Task: estimate the r2SCAN shifted to the HSE06 gap result for K3Ti(O2)2F3 [Cmcm].
Answer: long-wavelength index of refraction 1.59, high-frequency dielectric constant 2.52, real part of the complex refractive index at 589 nm 1.61, long-wavelength refractive-index anisotropy 0.169, birefringence (λ = 589 nm) 0.188 and constringence 41